binary-encounter-Bethe (BEB) theory on Hartree-Fock orbitals with an ωB97M-V threshold gives gaseous NbO(OH) (name: hydroxooxoniobium) (remark: not checked against measurements; Hartree-Fock's electronic state may differ from DFT's) a total electron-impact ionization cross section Q_ion(8 eV) of 0.0910 Å², a total electron-impact ionization cross section Q_ion(10 eV) of 0.430 Å², a total electron-impact ionization cross section Q_ion(12 eV) of 0.822 Å², a total electron-impact ionization cross section Q_ion(15 eV) of 1.60 Å², a total electron-impact ionization cross section Q_ion(20 eV) of 3.25 Å² and a total electron-impact ionization cross section Q_ion(30 eV) of 5.44 Å².
r²SCAN predicts that molecular O2 trapped interstitially in an amorphous In/Ga/Zn oxide, In:Ga:Zn = 2:1:2 (remark: a learned potential made the glass; not checked against measurements, and a related check on crystals missed) has a standard deviation among sites neighboring voids of the 0/-2 charge-state transition level of 0.19 eV, a standard deviation among sites neighboring voids of the 0/-1 charge-state transition level of 0.18 eV and a standard deviation among sites neighboring voids of the -1/-2 charge-state transition level of 0.21 eV.
r2SCAN + harmonic transition-state theory predicts that interstitial B (B_i) diffusion in WSi2 (tungsten disilicide) (space group I4/mmm) (parallel to [001], where diffusion is fastest, B2H6 and H2 partial pressures of 1 bar each, dilute-solution approximation, ignoring compound formation) (remark: not checked against measurements) has a log₁₀[Φ/(atoms m⁻¹ s⁻¹)] at 100 °C of -36.1, a log₁₀[Φ/(atoms m⁻¹ s⁻¹)] at 400 °C of -7.6 and a log₁₀[Φ/(atoms m⁻¹ s⁻¹)] at 800 °C of 5.7.
RPBE on r2SCAN geometries gives Be substituting for Ta in amorphous Ta2N (averaged over sites) (remark: not checked against measurements; a learned potential made the glass) a substitutional formation energy referenced to bulk Be and bulk Ta of 0.62 eV.